| formula | space group | system | functional | remark | result |
|---|---|---|---|---|---|
| CuAl | No. 166 | - | DFT-PBEsol | - | electronic density of states near the Fermi level (within about 0.2 eV) 0.337 states/eV per atom |
| rock-salt hafnium(III) nitride(001) surface | No. 225 | film thickness 11.3 Å | DFT-PBE | - | electronic density of states near the Fermi level (within about 0.2 eV) 0.325 states/eV per atom |
| tetrataenite (FeNi) | - | (101)-oriented surface, film thickness 10.3 Å | DFT-PBEsol | - | electronic density of states near the Fermi level (within about 0.2 eV) 0.903 states/eV per atom; spin polarization ratio near the Fermi energy -61.40 %; maximum spin magnetic moment on a single atom 2.818 μ_B |
| AuInSn | - | (110) film, about 9 Å thick, with Al for the outermost In | DFT-PBE | doubtful | electronic density of states near the Fermi level (within about 0.2 eV) 0.439 states/eV per atom |
| RuRhAgAl | F-43m | (110) surface, 8.7 Å film | DFT-PBE | - | electronic density of states near the Fermi level (within about 0.2 eV) 1.443 states/eV per atom |
| fcc Ir | Fm-3m | (001) surface, 11.6 Å film | DFT-PBE | - | electronic density of states near the Fermi level (within about 0.2 eV) 1.004 states/eV per atom |
| La₂PI₂ | No. 164 | ultrathin sheet, 1-layer | PBE+D3(BJ) | - | electronic density of states near the Fermi level (within about 0.2 eV) 0.368 states/eV per atom |
| titanium(III) nitride (TiN) | - | (110)-oriented surface, film thickness 10.4 Å | DFT-PBE | - | electronic density of states near the Fermi level (within about 0.2 eV) 0.458 states/eV per atom |
| CaF2-type nickel disilicide | - | - | DFT-PBE | - | electronic density of states near the Fermi level (within about 0.2 eV) 0.304 states/eV per atom; mean magnitude of the group velocity on the Fermi surface 6.839 10⁵ m/s |
| Nb₂GeS(010) surface | No. 44 | film thickness 5.2 Å | DFT-PBE | - | electronic density of states near the Fermi level (within about 0.2 eV) 0.748 states/eV per atom |
| AgLi₃(110) surface | No. 225 | film thickness 9.1 Å | DFT-PBEsol | doubtful | electronic density of states near the Fermi level (within about 0.2 eV) 0.383 states/eV per atom |
| Pd₂Pt₃ | No. 12 | - | WC | - | electronic density of states near the Fermi level (within about 0.2 eV) 1.826 states/eV per atom |
| PtRu₂(001) surface | No. 71 | film thickness 12.2 Å | DFT-PBE | - | electronic density of states near the Fermi level (within about 0.2 eV) 1.376 states/eV per atom |
| wolfram (W) | - | (001)-oriented film, thickness: approx. 14 Å | DFT-r2SCAN | - | electronic density of states near the Fermi level (within about 0.2 eV) 0.730 states/eV per atom |
| NbTaPdS₆ | No. 8 | ultrathin sheet, 1-layer | PBE+D3(BJ) | - | electronic density of states near the Fermi level (within about 0.2 eV) 0.158 states/eV per atom |
| orthorhombic NiGe | Pnma | (100) surface, 10.8 Å film | DFT-PBE | - | electronic density of states near the Fermi level (within about 0.2 eV) 0.464 states/eV per atom |
| ZrTiSi2 | Pmc21 | (010) surface, 15.5 Å film | DFT-PBEsol | - | electronic density of states near the Fermi level (within about 0.2 eV) 0.637 states/eV per atom |
| rutile MoO2 | P42/mnm | (001) surface, 4.8 Å film | DFT-PBEsol | - | electronic density of states near the Fermi level (within about 0.2 eV) 0.327 states/eV per atom |
| SnAuAg | No. 107 | - | DFT-PBEsol | - | electronic density of states near the Fermi level (within about 0.2 eV) 0.295 states/eV per atom |
| Sn₂ZrCu₂Ca(112̄0) surface | No. 160 | film thickness 9.0 Å | DFT-PBE | - | electronic density of states near the Fermi level (within about 0.2 eV) 0.558 states/eV per atom |
| In₂CuAu₃ | - | (110)-oriented film, ca. 8 Å thick, outermost indium exchanged for gallium | DFT (LDA) | - | electronic density of states near the Fermi level (within about 0.2 eV) 0.361 states/eV per atom |
| BiNbCl | No. 156 | ultrathin sheet, 2-layer slab | DFT-r2SCAN | - | electronic density of states near the Fermi level (within about 0.2 eV) 0.511 states/eV per atom |
| Sn₂CuAu(001) surface | No. 58 | film thickness 8.8 Å | optB88-vdW | doubtful | electronic density of states near the Fermi level (within about 0.2 eV) 0.376 states/eV per atom |
| SnCuO₂ | No. 99 | ultrathin sheet, 2-layer slab | PBE+D3(BJ) | doubtful | electronic density of states near the Fermi level (within about 0.2 eV) 0.309 states/eV per atom |